First-principles data

Calculations on N diffusing interstitially in ruthenium aluminide (RuAl) (Pm-3m, No. 221) with PBEsol + harmonic transition-state theory on rescaled r²SCAN geometries and vibrations (remark: not checked against measurements) yield a log₁₀[D(100 °C)/(m² s⁻¹)] of -30.9, a log₁₀[D(400 °C)/(m² s⁻¹)] of -20.0, a log₁₀[D(800 °C)/(m² s⁻¹)] of -14.9, a diffusion E<sub>a</sub> (local Arrhenius slope, 400 °C) of 1.82 eV and a log₁₀ of the diffusivity prefactor in m²/s at 400 °C of -6.3.
With PBEsol + harmonic transition-state theory on rescaled r²SCAN geometries and vibrations, we obtain for P diffusing interstitially in scandium trialuminide (Al<sub>3</sub>Sc) (Pm-3m, No. 221) (remark: not checked against measurements; most of the impurity would be trapped at vacancies, so a measured diffusivity would be lower) a log₁₀[D(100 °C)/(m² s⁻¹)] of -28.7, a log₁₀[D(400 °C)/(m² s⁻¹)] of -18.8, a log₁₀[D(800 °C)/(m² s⁻¹)] of -14.3, a diffusion E<sub>a</sub> (local Arrhenius slope, 400 °C) of 1.63 eV and a log₁₀ of the diffusivity prefactor in m²/s at 400 °C of -6.6.
With r²SCAN + harmonic transition-state theory, we obtain for O diffusing interstitially in iridium (Ir) (Fm-3m, No. 225) (remark: this method missed its lab check on diffusivities; most of the impurity would be trapped at vacancies, so a measured diffusivity would be lower) a log₁₀[D(100 °C)/(m² s⁻¹)] of -40.2, a log₁₀[D(400 °C)/(m² s⁻¹)] of -25.0, a log₁₀[D(800 °C)/(m² s⁻¹)] of -18.0, a diffusion E<sub>a</sub> (local Arrhenius slope, 400 °C) of 2.53 eV and a log₁₀ of the diffusivity prefactor in m²/s at 400 °C of -6.1.
Calculations on F diffusing interstitially in titanium nitride (TiN) (Fm-3m, No. 225) with r²SCAN + harmonic transition-state theory (remark: not checked against measurements; most of the impurity would be trapped at vacancies, so a measured diffusivity would be lower) yield a log₁₀[D(100 °C)/(m² s⁻¹)] of -21.3, a log₁₀[D(400 °C)/(m² s⁻¹)] of -14.5, a log₁₀[D(800 °C)/(m² s⁻¹)] of -11.3, a diffusion E<sub>a</sub> (local Arrhenius slope, 400 °C) of 1.14 eV and a log₁₀ of the diffusivity prefactor in m²/s at 400 °C of -5.9.
Calculations on one additional Cl atom incorporated in an amorphous Ta<sub>2</sub>N matrix (without quantum tunnelling, averaged across cells) with RPBE + harmonic transition-state theory on rescaled r²SCAN geometries and vibrations (remark: not checked against measurements; the glass itself settled at a site, which makes this unsure; a saddle's energy may be too low, if the glass itself settled; a most stable site has a host atom moved to another place, and a lower one may have been missed; an unconverged hop may be higher; a cell of the glass isn't fully settled; for H in metallic glasses such barriers are mostly above the measured ones; a learned potential made the glass; may be off by several orders of magnitude) yield a diffusion coefficient at 25 °C as log₁₀(D/(m²/s)) of -66.0, a diffusion coefficient at 100 °C as log₁₀(D/(m²/s)) of -54.1 and a diffusion coefficient at 400 °C as log₁₀(D/(m²/s)) of -33.2.
With r²SCAN + harmonic transition-state theory, we obtain for H diffusing interstitially in hafnium nitride (HfN) (Fm-3m, No. 225) (tunneling neglected) (remark: not checked against measurements) a log₁₀[D(100 °C)/(m² s⁻¹)] of -25.6, a log₁₀[D(400 °C)/(m² s⁻¹)] of -16.8, a log₁₀[D(800 °C)/(m² s⁻¹)] of -12.7, a diffusion E<sub>a</sub> (local Arrhenius slope, 400 °C) of 1.47 eV and a log₁₀ of the diffusivity prefactor in m²/s at 400 °C of -5.8.
Calculations on O migration by the interstitial mechanism in RhSi (Pnma) (in the slowest direction, along [100]) with r²SCAN+rVV10 + harmonic transition-state theory on rescaled r²SCAN geometries and vibrations (remark: not checked against measurements; rough, as the barrier is comparable to kT) yield a log₁₀[D(100 °C)/(m² s⁻¹)] of -25.7, a log₁₀[D(400 °C)/(m² s⁻¹)] of -16.9, a log₁₀[D(800 °C)/(m² s⁻¹)] of -12.9, a diffusion E<sub>a</sub> (local Arrhenius slope, 400 °C) of 1.45 eV and a log₁₀ of the diffusivity prefactor in m²/s at 400 °C of -6.0.
Calculations on H diffusing interstitially in tantalum hemicarbide (Ta<sub>2</sub>C) (P-3m1, No. 164) (tunneling neglected, along the fastest diffusion direction, which lies in the (001) plane) with RPBE + harmonic transition-state theory on rescaled r²SCAN geometries and vibrations (remark: not checked against measurements) yield a log₁₀[D(100 °C)/(m² s⁻¹)] of -11.8, a log₁₀[D(400 °C)/(m² s⁻¹)] of -9.4, a log₁₀[D(800 °C)/(m² s⁻¹)] of -8.2, a diffusion E<sub>a</sub> (local Arrhenius slope, 400 °C) of 0.41 eV and a log₁₀ of the diffusivity prefactor in m²/s at 400 °C of -6.3.